{"compound": "Sn4Ge2HfSiO16", "space_group": "Fmmm", "system": "shear strain of +1.2% between the [001] and [010] directions", "method": "DFT (r2SCAN)", "mean distance to the nearest neighbour [Å]": 1.928, "shortest distance from Ge to its first shell of neighbours [Å]": 1.886, "longest distance from Ge to its first shell of neighbours [Å]": 2.019}
{"compound": "scandium aluminum oxide ScAlO3", "space_group": "R32", "system": "[0001] axis strained by +1.5%, remaining dimensions unchanged", "method": "DFT (PBEsol)", "mean distance to the nearest neighbour [Å]": 1.965, "shortest distance from Sc to its first shell of neighbours [Å]": 2.017, "longest distance from Sc to its first shell of neighbours [Å]": 2.202}
{"compound": "ordered CdS0.4Se0.6", "space_group": "C2/m", "system": "shear strain of +6.75% between the [100] and [010] directions", "method": "DFT (r2SCAN)", "mean distance to the nearest neighbour [Å]": 2.695, "shortest distance from S to its first shell of neighbours [Å]": 2.645, "longest distance from S to its first shell of neighbours [Å]": 2.910}
{"compound": "Y3Sc2InN6", "space_group": "Cm", "system": "+1.5% shear strain between [100] and [010]", "method": "DFT (PBEsol)", "mean distance to the nearest neighbour [Å]": 2.291, "shortest distance from N to its first shell of neighbours [Å]": 2.256, "longest distance from N to its first shell of neighbours [Å]": 2.438}